OH-terminated Si(111) (one OH per surface Si atom), surface O atom (bonded to 2 H and Si; donating an H bond to Br, donating an H bond to O; 0.1 Å below the adsorbate-free surface's top heavy atom) beside reacted HBr (split into Br (with no bond to the surface) and H (on O)), adsorbate coverage of 0.87 per nm² | HSE06 ΔSCF on r²SCAN+rVV10 geometries (remark: its lab check passed, but had no case like this; an idealized termination; other products may be lower) | core-level O 1s binding energy (from the vacuum level of the adsorbate-free surface, calibrated to one measured line) 538.23 eV
hydroxylated (0001) surface of wurtzite ZnO with 5.6 bridging OH groups per nm², O atom (in HO2; bonded to O, and to 2 Zn of the surface) of the adsorbed product of the step OH* + H2O2 → OOH* + H2O, adsorbate coverage of 0.92 per nm² | HSE06 ΔSCF on r²SCAN+rVV10 geometries (remark: the slab has an unscreened polarization field; the slab's own field lowers the top's lines by roughly 0.2 eV against the substrate's; the product may have lower forms; less sure, as electrons probably drifted into a level that the hole pulls down) | core-level O 1s binding energy (from the vacuum level of the adsorbate-free surface, calibrated to one measured line) 534.76 eV | core-level O 1s binding-energy shift (relative to the substrate's own line) 1.65 eV
bixbyite (Ia-3) In2O3 with a hydroxylated (111) face carrying bridging OH at an areal density of 3.4 nm⁻², surface O atom (bonded to H and In, and to Ga of the adsorbate; 0.7 Å above the adsorbate-free surface's top heavy atom) beside the adsorbed product of the step O-H* + GaMe3 → O-GaMe2* + CH4, adsorbate coverage of 0.56 per nm² | HSE06 ΔSCF on r²SCAN+rVV10 geometries (remark: its lab check passed, but had no case like this; the product may have lower forms) | core-level O 1s binding energy (from the vacuum level of the adsorbate-free surface, calibrated to one measured line) 535.88 eV | core-level O 1s binding-energy shift (relative to the substrate's own line) 2.06 eV
HfO2(-111) (monoclinic, clean surface), O atom (in C9H21O3Ti; bonded to C and Ti) of the adsorbed product of the step Ti(OiPr)4 → Ti(OiPr)3* + OiPr*, adsorbate coverage of 0.76 per nm² | HSE06 ΔSCF on r²SCAN+rVV10 geometries (remark: its lab check passed, but had no case like this; the product may have lower forms) | core-level O 1s binding energy (from the vacuum level of the adsorbate-free surface, calibrated to one measured line) 536.68 eV | core-level O 1s binding-energy shift (relative to the substrate's own line) 1.20 eV
hydroxylated β-Ga2O3(010) surface with 5.8 terminal and 5.8 bridging OH groups per nm², surface O atom (bonded to 2 Ga; accepting an H bond from N, accepting an H bond from O; 1.7 Å below the adsorbate-free surface's top heavy atom) beside reacted HfCp(NMe2)3 (turned into C11H25HfN3 (with H2 from the slab, on O)), adsorbate coverage of 0.73 per nm² | PBEsol ΔSCF on r²SCAN+rVV10 geometries (remark: its lab check passed, but had no case like this; other products may be lower) | core-level O 1s binding energy (from the vacuum level of the adsorbate-free surface, calibrated to one measured line) 534.88 eV | core-level O 1s binding-energy shift (relative to the substrate's own line) -0.89 eV
ZrO2(-111) (monoclinic, clean surface), O atom (bonded to Mo) of intact adsorbed MoOCl4, adsorbate coverage of 0.75 per nm² | PBEsol ΔSCF on r²SCAN+rVV10 geometries (remark: its lab check passed, but had no case like this; partly dissociated, with a bond stretched by over 18%) | core-level O 1s binding energy (from the vacuum level of the adsorbate-free surface, calibrated to one measured line) 536.60 eV | core-level O 1s binding-energy shift (relative to the substrate's own line) 1.26 eV
α-cristobalite SiO2(101) slab with single (Q3) silanols at a coverage of 4.9 nm⁻², O atom (in CH3AlClO3; bonded to H and O; accepting an H bond from O, donating an H bond to O) of the adsorbed product of the step O-AlMeCl* + O3 → O-AlCl(CH2-OOOH)* (earlier: AlMe2Cl monomer binds at O-H and loses Me as CH4), adsorbate coverage of 0.61 per nm² | HSE06 ΔSCF on r²SCAN+rVV10 geometries (remark: its lab check passed, but had no case like this; the product may have lower forms; less sure, as electrons probably drifted into a level that the hole pulls down) | core-level O 1s binding energy (from the vacuum level of the adsorbate-free surface, calibrated to one measured line) 539.67 eV | core-level O 1s binding-energy shift (relative to the substrate's own line) 1.72 eV
bare Pt(111) surface, O atom (in OH; bonded to H, and to 2 Pt of the surface; donating an H bond to O) of reacted H2O2 (split into 2 × OH (on Pt)), adsorbate coverage of 0.94 per nm² | PBEsol ΔSCF on r²SCAN+rVV10 geometries (remark: other products may be lower) | core-level O 1s binding energy (from the Fermi level, calibrated to one measured line) 530.07 eV
bare Pd(111), O atom (bonded to Ru, and to Pd of the surface; one of 3 alike) of intact adsorbed RuO4, coverage 0.95 per nm² | PBEsol ΔSCF on r²SCAN+rVV10 geometries (remark: its lab check passed, but had no case like this) | core-level O 1s binding energy (from the Fermi level, calibrated to one measured line) 529.87 eV
Cu2O(111) (clean surface), surface O atom (bonded to 2 Cu, and to Si of the adsorbate; 0.3 Å above the adsorbate-free surface's top heavy atom) beside reacted SiH4 (split into SiH3 (on Cu and O) and H (on Cu)), adsorbate coverage of 0.81 per nm² | HSE06 ΔSCF on r²SCAN+rVV10 geometries (remark: its lab check passed, but had no case like this; another termination may be more stable; the surface is metastable, as it has a lower form; includes a rearrangement of the slab; other products may be lower) | core-level O 1s binding energy (from the vacuum level of the adsorbate-free surface, calibrated to one measured line) 536.17 eV | core-level O 1s binding-energy shift (relative to the substrate's own line) 0.50 eV
bare Rh(111), O atom (in OH; bonded to H, and to 3 Rh of the surface) of the adsorbed product of the step H2O → OH* + H* (H2O dissociates at a bond to H), coverage 1.01 per nm² | RPBE ΔSCF on r²SCAN+rVV10 geometries (remark: the product may have lower forms) | core-level O 1s binding energy (from the Fermi level, calibrated to one measured line) 531.24 eV
Al2O3(1-102) (α phase, hydroxylated, terminal OH: 4.1 nm⁻², bridging OH: 4.1 nm⁻²), O atom (bonded to C, and to Al of the surface; accepting an H bond from O) of intact adsorbed acetic acid, adsorbate coverage of 0.82 per nm² | HSE06 ΔSCF on r²SCAN+rVV10 geometries (remark: a bond of the surface opens) | core-level O 1s binding energy (from the vacuum level of the adsorbate-free surface, calibrated to one measured line) 536.41 eV | core-level O 1s binding-energy shift (relative to the substrate's own line) 0.65 eV
GaN(10-10) (clean surface), O atom (in O4Ru; bonded to Ru, and to N of the surface) of reacted RuO4 (split into O3Ru (on Ga and N) and O (on Ga)), adsorbate coverage of 1.01 per nm² | r²SCAN ΔSCF on r²SCAN+rVV10 geometries (remark: its lab check passed, but had no case like this; other products may be lower; less sure, as electrons probably drifted into a level that the hole pulls down) | core-level O 1s binding energy (from the vacuum level of the adsorbate-free surface, calibrated to one measured line) 537.41 eV
β-Si3N4(0001) with 6.0 NH2 and 6.0 NH per nm², O atom (in C2CoNO3; bonded to N) of the adsorbed product of the step Co(CO)3(NO) → Co(CO)2(NO)* + CO, coverage 0.67 per nm² | HSE06 ΔSCF on r²SCAN+rVV10 geometries (remark: its lab check passed, but had no case like this; the product may have lower forms; less sure, as electrons probably drifted into a level that the hole pulls down) | core-level O 1s binding energy (from the vacuum level of the adsorbate-free surface, calibrated to one measured line) 536.78 eV
hydroxylated rutile SnO2(110), with 4.7 terminal OH and 4.7 bridging OH per nm², surface O atom (bonded to 2 Sn, and to Al of the adsorbate; 0.7 Å below the adsorbate-free surface's top heavy atom) beside the adsorbed product of the step O-H* + AlMe3 → O-AlMe2* + CH4, coverage 0.78 per nm² | r²SCAN ΔSCF on r²SCAN+rVV10 geometries (remark: its lab check passed, but had no case like this; the product may have lower forms) | core-level O 1s binding energy (from the vacuum level of the adsorbate-free surface, calibrated to one measured line) 536.20 eV | core-level O 1s binding-energy shift (relative to the substrate's own line) 0.20 eV | initial-state part of the O 1s shift (relative to the substrate's own line) -0.14 eV | final-state (screening) part of the O 1s shift (relative to the substrate's own line) 0.34 eV